Task: estimate the DFT (PBEsol) result for Br5ClCs2Pb2 (Fmm2, no. 42) (-0.8% biaxial strain in the (010) plane).
Answer: longest distance from Br to its first shell of neighbours 2.987 Å and strain normal to the (010) plane 0.380 %

Q: What does DFT (PBEsol) give for ordered Hf0.25Zr0.75O2 (Pmm2, no. 25) (-1% biaxial strain in the (100) plane)?
A: The mean electron effective mass is 0.77 electron masses.

Q: What does PET-OMAD-S (machine-learned potential) give for wurtzite cadmium monoxide?
A: The bulk modulus is 102 GPa.
In experiments on CdO (Fm-3m), the bulk modulus is 140 GPa.

Q: What does GW (G0W0 from PBEsol) give for zirconium orthogermanate (I-4m2, no. 119)?
A: The calculated smallest direct gap is 4.904 eV.

Q: What does r2SCAN meta-GGA give for the manganese germanide Mn3Ge (P63/mmc, no. 194) (remark: doubtful)?
A: The density of states within about 0.2 eV of the Fermi level is 0.943 states/eV per atom and the spin polarisation near the Fermi level is -1.38 %.

Q: What does DFT-LDA give for the lithium strontium tantalum sulfide Li2SrTa2S7 (I4/mmm, no. 139) (remark: doubtful)?
A: The density of states within about 0.4 eV of the Fermi level is 0.179 states/eV per atom.

Q: What does GW (G0W0 from PBE) give for S3SeSnZr (P3m1, no. 156)?
A: The calculated smallest direct gap is 2.042 eV.

Q: What does DFT (PBEsol) give for BeCSnTe (I212121, no. 24) (at 3 GPa) (remark: doubtful)?
A: The density of states within about 0.2 eV of the Fermi level is 0.182 states/eV per atom.

Q: What does WC give for Ti4Al2CN (P-3m1)?
A: The density of states within about 0.2 eV of the Fermi level is 0.446 states/eV per atom.

Task: estimate the DFT-LDA result for Ni2Ge (Pnma).
Answer: formation energy -0.34 eV per atom
Experiment gives it a formation enthalpy of -111 kJ/mol.

Q: What does EAM (force field) give for intermetallic CuAl3 (P4/mmm, no. 123)?
A: The volume is 14.1 Å³ per atom.

Task: estimate the DFT (PBEsol) result for the magnesium zinc tin oxide MgZnSn2O6 (R3, no. 146) (+2.4% biaxial strain in the (0001) plane).
Answer: energy relative to the unstrained cell 13.00 meV/atom and mean in-plane stress, positive in tension 7.816 GPa

Q: What does DFT (PBEsol) give for bct elemental tin (I4/mmm, no. 139) (-2.4% uniaxial strain along [100])?
A: The density of states within about 0.2 eV of the Fermi level is 0.537 states/eV per atom, the mean Fermi velocity is 15.16 10⁵ m/s and the uniaxial stress, positive in tension is -0.719 GPa.

Task: estimate the DFT-LDA result for In2Al4N3Sb3 (P3m1) (at 2 GPa).
Answer: density of states within about 0.4 eV of the Fermi level 0.267 states/eV per atom

Task: estimate the RPBE result for ordered Ga0.5Al0.5Sb (P-4m2, no. 115) (-3% biaxial strain in the (001) plane) (remark: without LO-TO splitting).
Answer: highest zone-center phonon frequency 325 cm⁻¹

Q: What does DFT (PBEsol) give for In3AlN4 (Cm) (+0.75% biaxial strain in the (001) plane)?
A: The hole mass (harmonic mean over directions) is 0.182 m_e, the energy relative to the unstrained cell is 1.114 meV/atom and the mean in-plane stress, positive in tension is 1.717 GPa.